Simulation summary

r²SCAN+rVV10 run on α-cristobalite SiO2(101) with 4.9 OCH3 per nm², etch step (*O)3Si(OCH3) + HF(g) + H2O(g) → (*O)2SiF(OCH3) + *OH + H2O(g) (HF breaking the Si-O back bond, with H2O as the proton's relay), 1.63 nm² cell finished: pre-reaction highest occupied energy level of the slab with respect to vacuum = -6.72 eV, E_LUMO (slab, before reaction, vs. vacuum) = -0.48 eV, Δμz per cell (TS − initial surface, z pointing out of the surface) = 0.15 e Å